DFT results

Ba3LaS4 (P2/c), at 300 K
functional: r²SCAN+rVV10
remark: metallic, and in good metals electrons carry most of the heat; the lattice part leaves out scattering by electrons, so may be too high
a-axis phonon thermal conductivity κph: 8.0 W/(m·K)
κL,b: 7.8 W/(m·K)
κ_lat (c axis): 8.1 W/(m·K)

xenotime HoPO4, at 300 K
functional: DFT-r2SCAN
lattice heat conductivity: 16 W/(m·K)
lattice contribution to thermal conductivity in the isotopically pure limit: 16 W/(m·K)
lattice thermal conductivity at a crystallite size of 100 nm: 8.6 W/(m·K)
lattice heat diffusivity: 6.9 mm²/s
CV: 2.33 MJ/(m³ K)
Cv-weighted anharmonic phonon linewidth as % of frequency: 1.1

orthorhombic perovskite ZnGeO3, at 600 K
functional: DFT-r2SCAN
lattice heat conductivity: 3.6 W/(m·K)
lattice contribution to thermal conductivity in the isotopically pure limit: 3.6 W/(m·K)
lattice thermal conductivity at a crystallite size of 100 nm: 3.1 W/(m·K)
lattice heat diffusivity: 0.87 mm²/s
CV: 4.12 MJ/(m³ K)
Cv-weighted anharmonic phonon linewidth as % of frequency: 5.7

farringtonite-type MgCo2(PO4)2, at 300 K
functional: r²SCAN+U
lattice heat conductivity: 4.7 W/(m·K)
lattice contribution to thermal conductivity in the isotopically pure limit: 4.7 W/(m·K)
lattice thermal conductivity at a crystallite size of 100 nm: 3.5 W/(m·K)
lattice heat diffusivity: 2.1 mm²/s
CV: 2.25 MJ/(m³ K)
Cv-weighted anharmonic phonon linewidth as % of frequency: 1.8